Calculated properties

Q: What does DFT-r2SCAN give for interstitial oxygen (O(i)) in hexagonal Ti8CrB18 (#191)?
A: The binding energy (BE) of one additional O atom is -2.13 eV, the partial atomic volume of a single added O atom is 11.5 Å³ and the difference in total cell magnetic moment (with minus without one interstitial O atom) is 0.32 Bohr magnetons.